## ZnNiP2S6 (space group C2)
r²SCAN+rVV10 results
bulk modulus: 38 GPa

## Au₂MoO₄ (space group P4/nbm, #125)
r2SCAN meta-GGA results
bulk modulus: 64 GPa